Pd19Tl5 [P4/mmm], (116) surface
functional: DFT-r2SCAN
remark: on (116), next to Pd
barrier to splitting adsorbed H2O in r2SCAN: 1.11 eV
barrier to splitting gaseous H2O in r2SCAN: 0.70 eV
energy of H2O's fragments side by side in r2SCAN: -0.03 eV
transition-state energy for splitting H2O in r2SCAN: 0.7 eV

Sn₆Sb₄OTe(131) surface [Cm]
functional: DFT-r2SCAN
remark: on the O side of (131), O next to Sn, H to O
barrier to splitting adsorbed H2O in r2SCAN: 0.07 eV
transition-state energy for splitting H2O in r2SCAN: -0.27 eV
energy of H2O's fragments side by side in r2SCAN: -0.37 eV

ordered Hf₀.₈Ti₀.₂N(101̄10) surface [R3̄m]
functional: DFT-r2SCAN
remark: on (1 0 −1 10), O next to Hf, H to Hf and N
barrier to splitting adsorbed H2O in r2SCAN: 0.28 eV
transition-state energy for splitting H2O in r2SCAN: -0.55 eV

Hf₃AlN(130) surface [Cmcm]
functional: DFT-r2SCAN
remark: on (130), next to Hf
barrier to splitting adsorbed H2O in r2SCAN: 0.33 eV
energy of H2O's fragments side by side in r2SCAN: -2.89 eV
transition-state energy for splitting H2O in r2SCAN: -0.7 eV

V₄SiC₃(101̄0) surface [P6₃/mmc]
functional: DFT-r2SCAN
remark: on (10−10), O next to V, H to C and V
barrier to splitting adsorbed H2O in r2SCAN: 0.74 eV
barrier to splitting gaseous H2O in r2SCAN: 0.00 eV
transition-state energy for splitting H2O in r2SCAN: 0 eV

SrCa2Ru2O7 [Cmc21], (100) surface
functional: DFT-r2SCAN
remark: on (100), O next to Ca, H to Ca and O
barrier to splitting adsorbed H2O in r2SCAN: 0.07 eV
transition-state energy for splitting H2O in r2SCAN: -1.00 eV

CaCoPt₄AuSn(112) surface [P4/mmm]
functional: DFT-r2SCAN
remark: on (112), O next to Ca, H to Pt
barrier to splitting adsorbed H2O in r2SCAN: 0.71 eV
transition-state energy for splitting H2O in r2SCAN: -0.14 eV

Au₃Ti₆N₄(0001) surface [P3m1]
functional: DFT-r2SCAN
remark: on the second side of (0001), next to Au
barrier to splitting adsorbed H2O in r2SCAN: 1.74 eV
barrier to splitting gaseous H2O in r2SCAN: 1.50 eV
transition-state energy for splitting H2O in r2SCAN: 1.50 eV

Na₂Pt₂CuAg(101̄) surface [C2/m]
functional: DFT-r2SCAN
remark: on (10−1), O next to Ag and Na, H to Pt
barrier to splitting adsorbed H2O in r2SCAN: 0.48 eV
transition-state energy for splitting H2O in r2SCAN: -0.19 eV
energy of H2O's fragments side by side in r2SCAN: -0.79 eV

TiTa₃C₄(100) surface [Pm3̄m]
functional: DFT-r2SCAN
remark: on the TiTaC2 side of (100), O next to Ta, H to C and Ta
barrier to splitting adsorbed H2O in r2SCAN: 0.49 eV
transition-state energy for splitting H2O in r2SCAN: -0.2 eV

ScFe2Co4Pt9 [P4/mmm], (114) surface
functional: DFT-r2SCAN
remark: on (114), O next to Sc, H to Pt and Sc
barrier to splitting adsorbed H2O in r2SCAN: 0.47 eV

NaGaSi(001) surface [P4/nmm]
functional: DFT-r2SCAN
remark: on (001), O next to Na, H to Na and Si
barrier to splitting adsorbed H2O in r2SCAN: 0.37 eV
transition-state energy for splitting H2O in r2SCAN: -0.16 eV

NbV₂O₆(100) surface [P2₁]
functional: DFT-r2SCAN
remark: on (100), O next to Nb, H to Nb and O
barrier to splitting adsorbed H2O in r2SCAN: 1.19 eV
transition-state energy for splitting H2O in r2SCAN: -0.06 eV

Pt₈Al(301) surface [I4/mmm]
functional: DFT-r2SCAN
remark: on (301), O next to Al, H to Pt
barrier to splitting adsorbed H2O in r2SCAN: 0.46 eV
transition-state energy for splitting H2O in r2SCAN: -0.32 eV
energy of H2O's fragments side by side in r2SCAN: -0.74 eV

MgRh2IrGaGe [Pnma], (001) surface
functional: DFT-r2SCAN
remark: on (001), O next to Mg, H to Ir
barrier to splitting adsorbed H2O in r2SCAN: 0.59 eV
transition-state energy for splitting H2O in r2SCAN: -0.2 eV

Pt₃Al(101) surface [I4/mcm]
functional: DFT-r2SCAN
remark: on (101), nearest to Al and Pt
barrier to splitting adsorbed H2O in r2SCAN: 0.42 eV
energy of H2O's fragments side by side in r2SCAN: -0.71 eV
transition-state energy for splitting H2O in r2SCAN: -0.2 eV

Fe2Co4Pt9Al [P4/mmm], (114) surface
functional: DFT-r2SCAN
remark: on (114), O next to Al, H to Pt
barrier to splitting adsorbed H2O in r2SCAN: 0.53 eV
transition-state energy for splitting H2O in r2SCAN: -0.15 eV
energy of H2O's fragments side by side in r2SCAN: -0.81 eV

CaNiPt₄(101̄0) surface [P6̄m2]
functional: DFT-r2SCAN
remark: on the CaPt side of (10−10), O next to Ca, H to Ca and Pt
barrier to splitting adsorbed H2O in r2SCAN: 0.08 eV
transition-state energy for splitting H2O in r2SCAN: -0.82 eV

ordered CoGe₀.₃Si₀.₇(100) surface [P2₁]
functional: DFT-r2SCAN
remark: on (100), next to Co
barrier to splitting adsorbed H2O in r2SCAN: 1.27 eV
barrier to splitting gaseous H2O in r2SCAN: 0.64 eV
transition-state energy for splitting H2O in r2SCAN: 0.64 eV

Co₂MoN₃(010) surface [Imm2]
functional: DFT-r2SCAN
remark: on (010), O next to Co, H to N
barrier to splitting adsorbed H2O in r2SCAN: 0.36 eV
transition-state energy for splitting H2O in r2SCAN: -0.61 eV
energy of H2O's fragments side by side in r2SCAN: -0.82 eV

Co₅Ni₃Pt₇(001) surface [I4mm]
functional: DFT-r2SCAN
remark: on the Ni side of (001), next to Ni
barrier to splitting adsorbed H2O in r2SCAN: 0.62 eV
barrier to splitting gaseous H2O in r2SCAN: 0.02 eV
energy of H2O's fragments side by side in r2SCAN: -1.14 eV
transition-state energy for splitting H2O in r2SCAN: 0.02 eV

Ni₁₂Pd₄B(111) surface [Im3̄m]
functional: DFT-r2SCAN
remark: on the B side of (111), O next to B, H to B and Ni
barrier to splitting adsorbed H2O in r2SCAN: 0.30 eV
transition-state energy for splitting H2O in r2SCAN: -0.32 eV

Cu₂GaS₃(010) surface [Cc]
functional: DFT-r2SCAN
remark: on the CuGaS2 side of (010), nearest to Ga and S
barrier to splitting adsorbed H2O in r2SCAN: 0.82 eV
transition-state energy for splitting H2O in r2SCAN: -0.16 eV
energy of H2O's fragments side by side in r2SCAN: -0.52 eV

CoNi₇(211) surface [Fm3̄m]
functional: DFT-r2SCAN
remark: on the CoNi side of (211), nearest to Co and Ni
barrier to splitting adsorbed H2O in r2SCAN: 0.47 eV
transition-state energy for splitting H2O in r2SCAN: -0.23 eV
energy of H2O's fragments side by side in r2SCAN: -1.47 eV